First-principles data

amorphous InGaZnO₄ generated with a cooling rate of 3 K/ps, O atom (bonded to 2 Ga and 1 Zn at 1.84 to 1.98 Å), defect-free, quenched sample 3
functional: r²SCAN
remark: such values missed their lab check; a learned potential made the glass
NQCC C_Q for ¹⁷O: 4.70 MHz
asymmetry parameter η of the electric field gradient tensor: 0.70